[SevenNet-l3i5 (machine-learned potential)] tetragonal BaScGa intermetallic (space group #129) (remark: doubtful: it relaxed to a cell whose proportions differ from the given one's by over 8%): bulk elastic modulus = 26 GPa
[HSE06] tetragonal barium gold gallium germanide (BaAu2GaGe) (space group #119): bulk elastic modulus = 62 GPa
[PBEsol] SrCa2O3 (space group P-3m1): bulk elastic modulus = 107 GPa
[r²SCAN] Be4CdS5 (space group I-4m2): bulk elastic modulus = 89 GPa
[HSE06] hexagonal LaAg5 intermetallic (space group #191): bulk elastic modulus = 73 GPa
[PET-OMat-S (machine-learned potential)] Ru4Al3Si (space group Pmmm): bulk elastic modulus = 211 GPa
[HSE06] tetragonal gadolinium copper manganese germanide (GdCuMnGe2) (space group #119): bulk elastic modulus = 90 GPa
[MACE-MPA-0 (machine-learned potential)] cubic BaSrGa4 intermetallic (space group #216): bulk elastic modulus = 34 GPa